* tetragonal Ba3Sb [I4/mmm]: r2SCAN net magnetic moment 0.09 μB/atom
* monoclinic CoFeO(PO4) [C2/c]: r2SCAN net magnetic moment 0.00 μB/atom
* Hf(CN2)2 [I4/mmm]: HSE06 net magnetic moment 0.00 μB/atom
* cubic CePt [Pm-3m]: PBE net magnetic moment 0.47 μB/atom
* monoclinic Cu2CrF9 [C2/c]: r²SCAN+U net magnetic moment 0.00 μB/atom
* rhombohedral InCr(BO3)2 [R-3]: r²SCAN+U (remark: the magnetic order is undecided) net magnetic moment 0.30 μB/atom
* NaCuFe2S4 [P21]: r2SCAN net magnetic moment 0.00 μB/atom
* rhombohedral Mn2CrI4Br3 [R-3m]: r²SCAN+rVV10 net magnetic moment 1.30 μB/atom
* Mg2SeS [I-42d]: HSEsol net magnetic moment 0.00 μB/atom
* tetragonal SiP2 [P-42m]: r²SCAN+rVV10 net magnetic moment 0.00 μB/atom
* rhombohedral Mn2FeTaO6 [R3]: r²SCAN+U net magnetic moment 0.00 μB/atom
* tetragonal DyHO [I4/mmm]: r2SCAN (remark: 4f moments left out) net magnetic moment 0.00 μB/atom
* orthorhombic Ti3CuO [Cmcm]: r2SCAN net magnetic moment 0.00 μB/atom
* hexagonal RbSiBO4 [P6_3]: PBE net magnetic moment 0.00 μB/atom
* NaAu2P [I41/amd]: r²SCAN+rVV10 net magnetic moment 0.00 μB/atom
* triclinic CuPd2Cl6 [P-1]: r²SCAN+rVV10 net magnetic moment 0.00 μB/atom